Simulation summary

According to DFT-PBE, MgAuAl [Pnma] (wavelength: 300, thickness: 10) has a minimum plasma energy over polarizations of 5.39 eV.

According to r²SCAN+rVV10, tetragonal Cu2TlSe2 [No. 139] has a minimum plasma energy over polarizations of 2.08 eV, an α_sol (flat surface) of 61 %, a plasmonic quality factor −ε_1/ε_2 at 633 nm of 0.00 and a reflectance R at λ = 633 nm of 28 %.

According to DFT-r2SCAN, rhombohedral MgTl2Cl2 [No. 166] has a minimum plasma energy over polarizations of 0.20 eV, an α_sol (flat surface) of 39 %, a plasmonic quality factor −ε_1/ε_2 at 633 nm of 0.90, a reflectance R at λ = 633 nm of 60 %, a reflectance contrast between polarisations at 633 nm of 54 points and a ratio of the second-largest to the largest principal plasma energy of 1.

At the DFT-r2SCAN level, tetragonal Al2Ga2La [No. 139] (wavelength: 633, thickness: 10) shows a minimum plasma energy over polarizations of 4.79 eV, a reflectance R at λ = 633 nm of 61 %, a plasmonic quality factor −ε_1/ε_2 at 633 nm of 0.20, a CIELAB lightness of 81, an a* of 3 and a CIE b* of 1.

At the DFT-PBEsol level, hexagonal TaCdS2 [No. 194] (wavelength: 633, thickness: 200) shows a minimum plasma energy over polarizations of 3.22 eV, a ratio of the second-largest to the largest principal plasma energy of 1, an optical transmission window width above the lowest-energy plasmon of 0.00 eV, a reflectance R at λ = 633 nm of 27 %, a plasmonic quality factor −ε_1/ε_2 at 633 nm of 0.00 and a CIELAB lightness of 64.

According to r²SCAN+rVV10, SrAgI [P-3m1] has a minimum plasma energy over polarizations of 0.88 eV, an α_sol (flat surface) of 65 %, a plasmonic quality factor −ε_1/ε_2 at 1550 nm of 0.35, a reflectance R at λ = 1550 nm of 45 % and a reflectance contrast between polarisations at 1550 nm of 44 points.

At the DFT-PBEsol level, MgHgCd [I4mm] (wavelength: 300, thickness: 10) shows a minimum plasma energy over polarizations of 5.18 eV, a ratio of the second-largest to the largest principal plasma energy of 1, a reflectance R at λ = 300 nm of 85 %, a plasmonic quality factor −ε_1/ε_2 at 300 nm of 3.95, a CIELAB lightness of 94 and an a* of 0.00.

At the r²SCAN+rVV10 level, orthorhombic RhLaNaH6 [No. 47] (wavelength: 633, thickness: 10) shows a minimum plasma energy over polarizations of 0.90 eV, an optical transmission window width above the lowest-energy plasmon of 0.66 eV, a reflectance R at λ = 633 nm of 39 %, a plasmonic quality factor −ε_1/ε_2 at 633 nm of 0.00, a CIELAB lightness of 62 and an a* of 8.

At the DFT-r2SCAN level, 1H-CaAlSi [P-6m2] shows a minimum plasma energy over polarizations of 3.56 eV, an α_sol (flat surface) of 55 %, a plasmonic quality factor −ε_1/ε_2 at 300 nm of 0.41, a reflectance R at λ = 300 nm of 57 %, a visible light transmittance of a film 10 nm thick of 43 % and a reflectance contrast between polarisations at 300 nm of 25 points.

According to DFT-r2SCAN, tetragonal NiSrK3Ge [No. 129] has a minimum plasma energy over polarizations of 2.15 eV, an α_sol (flat surface) of 34 %, a plasmonic quality factor −ε_1/ε_2 at 633 nm of 1.48, a reflectance R at λ = 633 nm of 63 %, a visible light transmittance of a film 10 nm thick of 76 % and a reflectance contrast between polarisations at 633 nm of 11 points.

According to DFT-r2SCAN, Li2BaCu2Si2 [R-3m] (wavelength: 633, thickness: 10) has a minimum plasma energy over polarizations of 2.38 eV, a ratio of the second-largest to the largest principal plasma energy of 1, an optical transmission window width above the lowest-energy plasmon of 0.00 eV, a reflectance R at λ = 633 nm of 66 %, a plasmonic quality factor −ε_1/ε_2 at 633 nm of 0.87 and a CIELAB lightness of 79.

At the DFT-PBEsol level, KTcO3 [Pm-3m] (wavelength: 633, thickness: 20) shows a minimum plasma energy over polarizations of 5.61 eV, an optical transmission window width above the lowest-energy plasmon of 0.59 eV, a reflectance R at λ = 633 nm of 64 %, a plasmonic quality factor −ε_1/ε_2 at 633 nm of 2.09, a CIELAB lightness of 43 and an a* of 64.

According to DFT-PBEsol, CsCl-type CuY (wavelength: 555, thickness: 10) has a minimum plasma energy over polarizations of 5.23 eV, a ratio of the second-largest to the largest principal plasma energy of 1, a reflectance R at λ = 555 nm of 43 %, a plasmonic quality factor −ε_1/ε_2 at 555 nm of 0.08, a CIELAB lightness of 71 and an a* of -1.

At the DFT-PBE level, K2Ga6Ge [P6/m] (wavelength: 633, thickness: 10) shows a minimum plasma energy over polarizations of 1.10 eV, a reflectance R at λ = 633 nm of 71 %, a plasmonic quality factor −ε_1/ε_2 at 633 nm of 6.19, a CIELAB lightness of 88, an a* of 1 and a CIE b* of -3.

At the DFT-PBEsol level, NaSrPt [Pnma] (wavelength: 633, thickness: 10) shows a minimum plasma energy over polarizations of 2.58 eV, a ratio of the second-largest to the largest principal plasma energy of 0.95, a reflectance R at λ = 633 nm of 39 %, a plasmonic quality factor −ε_1/ε_2 at 633 nm of 0.00, a CIELAB lightness of 72 and an a* of -7.

According to r²SCAN+rVV10, NaHgSn [P63/mmc] has a minimum plasma energy over polarizations of 3.86 eV, an α_sol (flat surface) of 32 %, a plasmonic quality factor −ε_1/ε_2 at 1064 nm of 0.10, a reflectance R at λ = 1064 nm of 66 %, a visible light transmittance of a film 10 nm thick of 16 % and a reflectance contrast between polarisations at 1064 nm of 43 points.